{"compound": "Ni2AuSn4", "space_group": "R-3m", "method": "RPBE + Boltzmann transport", "remark": "the same calculation in r2SCAN missed its lab check", "electron mean free path at 295 K, as ρλ over the phonon-limited resistivity (along a) [nm]": 10.1, "electron mean free path at 295 K, as ρλ over the phonon-limited resistivity (along c) [nm]": 9.32, "current-weighted electron mean free path at 295 K (along a) [nm]": 10.9, "current-weighted electron mean free path at 295 K (along c) [nm]": 10.7}
{"compound": "Cu2LaSi2", "space_group": "I4/mmm", "method": "r2SCAN with spin–orbit coupling + Boltzmann transport", "remark": "the same calculation in r2SCAN missed its lab check", "electron mean free path at 295 K, as ρλ over the phonon-limited resistivity (along a) [nm]": 12.5, "electron mean free path at 295 K, as ρλ over the phonon-limited resistivity (along c) [nm]": 11.0, "current-weighted electron mean free path at 295 K (along a) [nm]": 13.3, "current-weighted electron mean free path at 295 K (along c) [nm]": 12.0}